First-principles data

- initially bare Cu(111), then modified (added H: 18.2 per nm²), recoil ejection of Cu from the surface, kick along the outward normal to the Cu atom, which has 9 Cu-Cu and 3 Cu-H bonds to the surface and lies 0.85 Å below the highest atom, 0.66 nm² cell at 0 K, one trajectory after a recoil of 5.688 eV: r²SCAN molecular dynamics outward normal displacement of Cu at t = 13.95 fs 0.57 Å, outward normal displacement of Cu at t = 24.95 fs 1.01 Å, outward normal displacement of Cu at t = 38.15 fs 1.50 Å, outward normal displacement of Cu at t = 53.55 fs 2.03 Å, outward normal displacement of Cu at t = 71.15 fs 2.53 Å, outward normal displacement of Cu at t = 93.15 fs 3.01 Å